Crystal; System; Method; Remark; Result
Se substituting for Si at the type-A NiSi₂(111)/Si(111) interface; areal density 1.95 × 10¹⁴ cm⁻²; HSE06; "a lone dopant may differ; an idealized interface; the same calculation in r2SCAN failed its lab check"; "ΔE vs. main interface site (Si site, Si interior) 1.18 eV; solute energy relative to the main interface site (Si site, third atomic layer on the Si side) 0.92 eV; impurity energy on the Si sublattice in the first atomic plane of NiSi₂, referenced to the principal interfacial site 0.00 eV; ΔE (substituting for Si in bulk NiSi₂, relative to the main interface site) 1.23 eV"
Im3̄m Ta(100) deposited on Pnnm RuSb₂(101); -; r2SCAN+rVV10; -; "shortest interatomic distance across the interface 2.63 Å; interface dipole (ID) -0.98 eV"
SiH/WSe₂ heterobilayer; -; r2SCAN+rVV10 with HSE06 band edges; this method failed a lab check: barrier for holes; valence band offset (bottom layer relative to the top layer) 0.296 eV
F4̄3m ZnSe(110) deposited on I4/mmm La₂O₂Te(101); -; r2SCAN+rVV10; -; "ideal work of separation 0.32 J m-2; shortest interatomic distance across the interface 3.14 Å; interface dipole (ID) 0.85 eV"